Computed values

| Compound | Symmetry | Case | Functional | Remark | Result |
|---|---|---|---|---|---|
| Re3Si4Te3 | Im-3m | - | r²SCAN+rVV10 | - | K0 155 GPa |
| RaAl3Si | P4/nmm | - | DFT (r2SCAN) | - | magnetization M 0.00 μ_B/atom |
| ZnSi2N2 | Pbca | neutral vacancy on the N sublattice (VN), in the nitrogen-rich limit | DFT (r2SCAN) | - | defect formation energy 4.23 eV |
| Ti7F27(0 1 -1) surface | P1 | - | r²SCAN+U+rVV10 | may be polar | surface energy γ 0.22 J m-2 |